HSE12 run on Cr2C (space group I4/mcm, no. 140) finished: calculated band gap = 0.00 eV
DFT (r2SCAN) run on ordered ZnIn0.5Ga0.5PO (space group Pm, no. 6), (2+2) SL finished: average DOS within approximately ±0.4 eV of the Fermi level = 0.076 states/eV per atom